According to r²SCAN+rVV10, a surface O atom (bonded to 2 H and 2 Al; donating 3 H bonds to O, donating an H bond to S; level with the adsorbate-free surface's top heavy atom) beside reacted MeSO3H (split into CH3O3S (with no bond to the surface) and H (on O)) on α-Al2O3 (0001) (hydroxylated, bridging OH: 15.3 nm⁻²) (0.73 nm⁻² coverage) (remark: other products may be lower) has a shortest bond length O-H of 1.00 Å, a longest bond length O-H of 1.03 Å, a shortest bond length O-Al of 1.91 Å, a longest bond length O-Al of 2.07 Å, a shortest hydrogen-bond length from H to its acceptor (donated to O) of 1.47 Å and a hydrogen-bond length from H to its acceptor (donated to S) of 2.34 Å.
According to r²SCAN+rVV10, a surface O atom (bonded to 2 H and Zn; donating an H bond to O, donating an H bond to S; 0.6 Å above the adsorbate-free surface's top heavy atom) beside reacted H2S (split into SH (on Zn) and H (on O)) on hydroxylated (0001) slab of wurtzite ZnO (bridging OH: 5.6 nm⁻²) (0.92 nm⁻² coverage) (remark: the slab has an unscreened polarization field; other products may be lower) has a shortest bond length O-H of 0.99 Å, a longest bond length O-H of 1.00 Å, a bond length O-Zn of 2.05 Å, a hydrogen-bond length from H to its acceptor (donated to O) of 1.66 Å and a hydrogen-bond length from H to its acceptor (donated to S) of 2.26 Å.
According to r²SCAN+rVV10, a surface O atom (bonded to 2 H and Al; donating an H bond to Cl, donating an H bond to O; 0.1 Å above the adsorbate-free surface's top heavy atom) beside reacted SiCl4 (split into Cl3Si (on O) and Cl (with no bond to the surface)) on AlN(10-10) fully covered with Al-OH and N-H groups (one OH per top Al, one H per top N) (1.08 nm⁻² coverage) (remark: the surface is metastable, as it has a lower form; other products may be lower) has a shortest bond length O-H of 1.01 Å, a longest bond length O-H of 1.03 Å, a bond length O-Al of 1.82 Å, a hydrogen-bond length from H to its acceptor (donated to Cl) of 1.89 Å and a hydrogen-bond length from H to its acceptor (donated to O) of 1.63 Å.
At the r²SCAN+rVV10 level, a surface O atom (bonded to 2 H and Hf; donating an H bond to O; 0.4 Å above the adsorbate-free surface's top heavy atom) beside intact adsorbed hexafluoroacetylacetone (enol) on hydroxylated monoclinic HfO2(-111), with 2.3 terminal OH and 2.3 bridging OH per nm² (coverage 0.76 per nm²) (remark: at best metastable, as a reacted form is lower; a bond of the surface opens) shows a shortest bond length O-H of 0.97 Å, a longest bond length O-H of 0.98 Å, a bond length O-Hf of 2.28 Å and a hydrogen-bond length from H to its acceptor (donated to O) of 1.80 Å.
At the r²SCAN+rVV10 level, a surface O atom (bonded to 2 H and Zr; donating an H bond to O; 0.9 Å above the adsorbate-free surface's top heavy atom) beside reacted acetic acid (split into C2H3O2 (on Zr) and H (on O)) on monoclinic ZrO2(-111) hydroxylated to 4.5 bridged OH groups/nm² (0.75 nm⁻² coverage) (remark: other products may be lower) shows a shortest bond length O-H of 0.97 Å, a longest bond length O-H of 1.00 Å, a bond length O-Zr of 2.27 Å and a hydrogen-bond length from H to its acceptor (donated to O) of 1.66 Å.